r2SCAN run on HfTi5N5 [C2/m], neutral Hf vacancy, Hf-rich (remark: ends as Ti on Hf's site beside a vacancy of Ti) finished: formation energy = 2.43 eV